| crystal | space group | system | method | remark | conduction band minimum below the vacuum level [eV] | experiment |
|---|---|---|---|---|---|---|
| (1 0 0) AlGa2PAs2 surface | No. 119 | 7.9 Å thick film | HSE06@PBE | - | 3.85 | - |
| (1 0 0) Cd2PbS3 surface | No. 44 | 8.4 Å thick film | PBEsol | - | 3.37 | - |
| Sb2OTe2 | C2/m | sheet, 2 layers | PBEsol+D3(BJ) | - | 3.99 | - |
| (1 1 0) zinc-blende aluminium phosphide surface | No. 216 | 15.6 Å thick film | revPBE+D3(BJ) | - | 4.35 | - |
| (11-20) ordered GaP0.5As0.5 surface | No. 160 | 9.7 Å thick film | r2SCAN | - | 4.28 | - |
| manganese disulfide | No. 2 | sheet, 2-layer slab | PBE+D3(BJ) | doubtful | 5.11 | - |
| GeSSe | - | sheet | PBEsol | doubtful | 5.90 | - |
| InGaSSe | P3m1 | sheet, 1 layer | PBE+D3 | doubtful | 4.59 | - |
| Janus SnSSe | - | sheet, 1-layer-thick film | PBE+D3(BJ) | doubtful | 5.05 | - |
| (10-10) wurtzite zinc sulphide surface | No. 186 | 13.3 Å thick film | PBE0@PBE | - | 3.17 | ZnS (phase not stated): electron affinity = 3.9 eV (300 K) |
| (1 1 0) rutile-type silicon dioxide surface | - | 8.9 Å thick film | r2SCAN | - | 3.70 | SiO2 (amorphous): electron affinity = 0.9 eV (298 K) |
| (0 0 1) palladium ditelluride surface | No. 205 | 6.8 Å thick film | r2SCAN | - | 4.79 | - |
| gallium(II) telluride | No. 160 | sheet, 2-layer slab | r2SCAN+D3(BJ) | doubtful | 3.95 | - |
| antimony triselenide | No. 62 | sheet, 3-layer slab | PBE+D3 | - | 4.49 | Sb2Se3 (Pnma): electron affinity = 4.15 eV |
| Ga3Te2Se | - | sheet | HSE06+D3(BJ) | doubtful | 3.50 | - |
| SnGePCl | Pmn21 | sheet, 2 layers | HSE06@PBE | - | 4.38 | - |
| InBiS3 | - | substitutional Sn impurity at the In site (Sn_{In}) in a sheet, site fraction 1/7 | HSE06@PBE | doubtful | 4.92 | - |
| HfSn3S8 | - | sheet | PBE | - | 5.78 | - |
| ScSbSeTe2 | - | sheet | PBEsol | doubtful | 3.53 | - |
| (1 0 0) GeSi5 surface | No. 44 | 3.9 Å film with H-terminated surfaces | PBEsol | - | 3.05 | - |
| (10-10) Cd2MgO3 surface | No. 164 | 5.6 Å thick film | PBE | - | 4.85 | - |
| (0 1 0) Al3YN4 surface | No. 8 | 8.2 Å thick film | PBE | - | 2.41 | - |
| (0 0 1) aluminium tantalate surface | No. 13 | 9.8 Å thick film | SCAN | - | 3.67 | - |
| ReMoNbS6 | No. 8 | sheet, 3-layer slab | PBE0 | doubtful | 4.18 | - |
| (11-20) In3AsSb2 surface | No. 156 | 6.8 Å thick film | PBEsol | - | 4.50 | - |
| gamma-GaSe | R3m | sheet, 1 layer | PBE+D3 | - | 3.71 | GaSe (phase not stated): electron affinity = 3.35 eV |
| (10-10) GaAl5N6 surface | No. 157 | 4.7 Å thick film | PBEsol | - | 3.50 | - |
| wolframite InTaO4 | P2/c | (001) surface, 7.8 Å film | PBE | - | 4.09 | - |
| (1 1 0) rock-salt lead(II) selenide surface | No. 225 | 8.7 Å thick film | HSE06@PBE | - | 3.41 | PbSe (Fm-3m): electron affinity = 4.2 eV |
| ordered GaTe0.5Se0.5 | No. 156 | sheet, 1-layer-thick film | HSE06@PBE | doubtful | 3.88 | - |
| GaBAs2 | R3m | (11-20) surface, 7.5 Å film | HSE06@PBE | - | 4.01 | - |
| As4Se3S3 | - | sheet | PBEsol | doubtful | 3.87 | - |